First-principles data

Q: What does r²SCAN give for Ru6CoNi3 (P4mm) (remark: doubtful)?
A: The net magnetic moment μ is 0.5 μB per atom.

Q: What does GGA-PBEsol give for Co3In2B2 (Cmmm)?
A: The net magnetic moment μ is 0.0 μB per atom.

Q: What does r²SCAN+rVV10 give for FeAgO4 (I-4) (-0.8% biaxial strain in the (100) plane)?
A: The net magnetic moment μ is 0.2 μB per atom.

Q: What does BEEF-vdW give for tetragonal Al4CoPt5 (P4/mmm, #123) (remark: doubtful: it relaxed to a cell whose proportions differ from the given one's by over 8%)?
A: The net magnetic moment μ is 0.2 μB per atom.

Task: estimate the r²SCAN result for orthorhombic Fe2Ni (Immm, #71) ((010) in-plane biaxial strain of +1%) (remark: doubtful: it relaxed to a cell whose proportions differ from the given one's by over 8%).
Answer: net magnetic moment μ 2.2 μB per atom

Q: What does vdW-DF2 give for tetragonal Cr2CuPt9 (I4/mmm, #139) (ordered I4/mmm structure with 67% unlike-atom pairs)?
A: The net magnetic moment μ is 0.4 μB per atom.

Task: estimate the DFT-LDA result for tetragonal MnNNi2Pt (P4/mmm, #123) (magnetic ordering: 120° spiral).
Answer: net magnetic moment μ 0.0 μB per atom

Q: What does GGA-PBEsol give for cubic SrVO3 (Pm-3m) (remark: doubtful)?
A: The net magnetic moment μ is 0.1 μB per atom.

Q: What does GGA-PBEsol give for B2 AuTi (remark: doubtful)?
A: The net magnetic moment μ is 0.4 μB per atom.

Q: What does HSE give for monoclinic HgI2Mn (C2/m, #12)?
A: The net magnetic moment μ is 0.0 μB per atom.

Task: estimate the HSE12 result for tetragonal Co3Fe2NiPt2 (I-4m2, #119).
Answer: net magnetic moment μ 1.8 μB per atom

Task: estimate the GGA-PBEsol result for tetragonal Ni2Pt5 (I4/mmm, #139).
Answer: net magnetic moment μ 0.2 μB per atom